DFT results

[GGA-PBEsol] HgCd3STe3 (P3m1, trigonal): enthalpy of formation = -0.35 eV/atom